When SbAsTe3 (Pm, No. 6) (ordered, space group Pm, 67% unlike pairs) is calculated with PET-OMat-S+D3(BJ) (machine-learned potential), the energy relative to the P21/m ordering is 6.143 meV per atom.